{"formula": "bixbyite In2O3", "sg": "Ia-3", "case": "Ru on In's site, charge +2, spin 3/2, on the In site with 6 O at a mean 2.18 Å, about S6 symmetry, nucleus: In with 6 O at 2.17 to 2.23 Å, 5.08 Å from the atom with the most spin, mean of 6 alike", "xc": "DD-PBE0 on HSE06 geometries", "remark": "the isotropic part lacks core polarization", "¹¹⁵In isotropic hyperfine constant [MHz]": -1.62, "axial hyperfine parameter b for indium-115 (with A∥ = a + 2b) [MHz]": 0.10}